Computed values

With PBE, we obtain for tetraindium tritelluride (In4Te3) (space group No. 166) a density of states within about 0.2 eV of the Fermi level of 0.497 states/eV per atom.
Calculations on cinnabar (HgS) (space group P3221) with LDA yield a bulk modulus of 39 GPa. When it is measured, the bulk modulus is 19.4 GPa (α (cinnabar), 298 K).